DFT results

Ca₄LaSe₅ (I4/mmm); r2SCAN; theoretical VBM–CBM gap 0.00 eV